intermetallic MgPtPdAg (Pmmm, No. 47), neutral Mg-on-Pt antisite, 32-atom simulation cell, with respect to the elemental phases
functional: GGA-PBEsol
ΔEf: -0.37 eV

Y2ScInO (yttrium scandium indium oxide) (P4/mmm, No. 123), neutral O vacancy, 30-atom simulation cell, with respect to the elemental phases
functional: r²SCAN
ΔEf: 6.94 eV

ScTiSnN (scandium titanium tin nitride) (P6_3mc, No. 186), neutral Ti-on-Sn antisite, 32-atom simulation cell, with respect to the elemental phases
functional: PET-OMat-S (machine-learned potential)
ΔEf: 1.14 eV

CsCuSe4 (P212121), neutral Ar interstitial, 48-atom cell, from the pure elements
functional: r2SCAN+rVV10
remark: doubtful: it includes the strain energy of another functional's geometry
ΔEf: 1.06 eV